Simulation summary

The (10-10) surface plane of langasite-type La3Zn3Ge2SbO14 (outermost layer O, subsurface La, from the bulk band edges) was studied in DFT-r2SCAN, where its ionization potential equals 6.09 eV.
The (001) surface plane of monoclinic AgInAl4Se8 [C2, monoclinic] (outermost layer AlSe, subsurface Se, from the bulk band edges) was studied in r²SCAN+rVV10, where its ionization potential equals 5.66 eV.
Within DFT-HSE06, the (20-1) surface plane of monoclinic La2AgP2O [C2/m, monoclinic] (outermost layer La, subsurface P, from the bulk band edges) is found to have an ionization potential of 4.14 eV.
Within DFT-r2SCAN, the (101) surface plane of orthorhombic Gd5Y3O12 [I212121, orthorhombic] (outermost layer YO3, subsurface 2 Gd, from the bulk band edges) is found to have an ionization potential of 4.86 eV.
The (111) surface plane of brannerite-type CuV2O6 [C2/m, monoclinic] (outermost layer O, subsurface 2 O, from the bulk band edges) was studied in DFT-r2SCAN, where its ionization potential equals 7.48 eV.
The (101) surface plane of tetragonal BaMn2P2 [I4/mmm, tetragonal] (outermost layer half a layer of Ba, subsurface Mn, from the bulk band edges) was studied in DFT-r2SCAN, where its ionization potential equals 2.28 eV.
Within DFT-HSE06, the (100) surface plane of monoclinic AgNb2PS10 [C2/c, monoclinic] (outermost layer S, subsurface Ag, from the bulk band edges) is found to have an ionization potential of 5.87 eV.
The (001) surface plane of monoclinic YGaO3 [C2/c, monoclinic] (outermost layer O, subsurface O and O, from the bulk band edges) was studied in DFT-HSE06, where its ionization potential equals 7.00 eV.
The (10-14) surface of KYO2 [R-3m] (ending in O over KY, from the bulk band edges) was studied in DFT-HSE06, where its ionization potential equals 4.99 eV.
The (111) surface plane of galena (PbS) [Fm-3m, cubic] (outermost layer half a layer of Pb, subsurface S, from the bulk band edges) was studied in r²SCAN+rVV10, where its ionization potential equals 3.86 eV. As measured, PbS (Fm-3m) has an ionisation energy of 5 eV (photoemission threshold).
Within DFT-HSE06, the (111) surface plane of half-Heusler NbRuSb [F-43m, cubic] (outermost layer Nb, subsurface Ru, from the bulk band edges) is found to have an ionization potential of 3.97 eV.
The (001) surface of Ba2LaRuO6 [C2/m] (ending in half a plane of La over O, from the bulk band edges) was studied in DFT-r2SCAN, where its ionization potential equals 2.50 eV.
Within DFT-HSE06, the (001) surface plane of monoclinic RbNa7Co2O6 [C2/m, monoclinic] (outermost layer half a layer of Rb, subsurface NaO, from the bulk band edges) is found to have an ionization potential of 2.80 eV.
Within DFT-r2SCAN, the (210) surface plane of cubic Ca2NF [Fd-3m, cubic] (outermost layer Ca, subsurface Ca2N2F2, from the bulk band edges) is found to have an ionization potential of 3.04 eV.
The (101) surface plane of tetragonal Ga4Sb3As [I-42m, tetragonal] (outermost layer half a layer of Sb, subsurface Ga, from the bulk band edges) was studied in DFT-HSE06, where its ionization potential equals 4.82 eV.
The (210) surface of PtAsP [P213] (ending in As over half a plane of Pt and P, from the bulk band edges) was studied in DFT-r2SCAN, where its ionization potential equals 5.23 eV.
The (110) surface plane of cubic BaCl2 [Fm-3m, cubic] (outermost layer half a layer of BaCl2, subsurface BaCl2, from the bulk band edges) was studied in DFT-HSE06, where its ionization potential equals 7.53 eV.
Within DFT-r2SCAN, the (110) surface plane of orthorhombic SrBi2Ta2O9 [Cmc21, orthorhombic] (outermost layer O, subsurface BiO and TaO, from the bulk band edges) is found to have an ionization potential of 6.87 eV.
The (010) surface plane of monoclinic C32H28CaO14PbS4 [C2/m, monoclinic] (outermost layer 2 O (out of C2O2), subsurface S (out of C2S), 2 H, 2 C (out of C2S), 2 C, 2 H, 2 C (out of C2O2) and 2 C, from the bulk band edges) was studied in r²SCAN+rVV10, where its ionization potential equals 7.41 eV.
Within DFT-r2SCAN, the (111) surface plane of monoclinic PbGe(PO4)2 [C2/c, monoclinic] (outermost layer 2 O, subsurface Pb, from the bulk band edges) is found to have an ionization potential of 8.23 eV.
Within DFT-HSE06, the (011) surface plane of triclinic Sb2S6O21 [P-1, triclinic] (outermost layer 2 O, subsurface O, from the bulk band edges) is found to have an ionization potential of 9.50 eV.
The (110) surface plane of monoclinic Bi2P4O13 [C2/c, monoclinic] (outermost layer 2 O, subsurface Bi2O4, from the bulk band edges) was studied in DFT-r2SCAN, where its ionization potential equals 8.05 eV.
The (201) surface plane of monoclinic Zn2HfO4 [C2/m, monoclinic] (outermost layer O, subsurface Zn, from the bulk band edges) was studied in DFT-HSE06, where its ionization potential equals 7.35 eV.
Within DFT-r2SCAN, the (10-10) surface plane of hexagonal SrAl2O4 [P63, hexagonal] (outermost layer 2 O, subsurface O, from the bulk band edges) is found to have an ionization potential of 6.47 eV.